First-principles data

Ge7Se12F4 (space group P-4) by HSE06+D3 -> formation energy -0.75 eV/atom
EuAg8Hg15Ga8S32 (space group P-4) by r2SCAN -> formation energy -0.48 eV/atom
AgIrO3 (space group Pmma) by r²SCANh -> formation energy -0.54 eV/atom
Fr3WAsSe3 (space group Pnma) by r2SCAN -> formation energy -0.94 eV/atom
SnGeClF3 (space group P213) by r²SCAN+rVV10 -> formation energy -2.04 eV/atom
TaNb2Bi (space group I4/mmm) by r2SCAN -> formation energy 0.00 eV/atom
KBaScMoO6 (space group F-43m) by r2SCAN -> formation energy -2.87 eV/atom
HgIn4As4Se (space group R3m) by r²SCAN+rVV10 -> formation energy -0.34 eV/atom
La7NdBi7IO32 (space group P1) by r2SCAN -> formation energy -2.10 eV/atom
MnBe2As2 (space group P-3m1) by r2SCAN -> formation energy -0.26 eV/atom
C54-TiSi2 by PBEsol -> formation energy -0.67 eV/atom [expt.: formation enthalpy = -42.9 kcal/mol (298 K)]
Er3Zn4Si4 (space group Fmm2) by r2SCAN -> formation energy -0.52 eV/atom
Lu7Ag4Cu3S14 (space group P3) by r2SCAN -> formation energy -1.51 eV/atom
Gd7Cu16FeO32 (space group P2) by r²SCAN+U -> formation energy -1.76 eV/atom
SnO (space group P6_3mc) by r2SCAN -> formation energy -0.97 eV/atom [expt.: SnO (P4/nmm): formation enthalpy = -68.4 kcal/mol, or -1.48 eV/atom (single crystal, 298 K)]
Na2LaNdTe4 (space group Cm) by r2SCAN -> formation energy -1.60 eV/atom
Zn5InTe6 (space group P3m1) by r2SCAN -> formation energy -0.52 eV/atom
ScHfAsP (space group P6_3/mmc) by r²SCAN+rVV10 -> formation energy -1.50 eV/atom
Ba2WO5 (space group Pnma) by HSE06 -> formation energy -2.73 eV/atom
NaHf2TaN4 (space group R-3m) by r2SCAN -> formation energy -1.48 eV/atom
Cu3B2O6 (space group P-1) by r²SCAN+U+rVV10 -> formation energy -1.61 eV/atom
RaLa2SnOS (space group P4/nmm) by r²SCAN+rVV10 -> formation energy -2.17 eV/atom
Dy2O3 (space group P4_2/nmc) by r2SCAN -> formation energy -3.85 eV/atom [expt.: Dy2O3 (C-type cubic (bixbyite), Ia-3): formation enthalpy = -1860 kJ/mol (298 K)]
GeAs4Te7 (space group P-3m1) by r²SCAN+rVV10 -> formation energy 0.00 eV/atom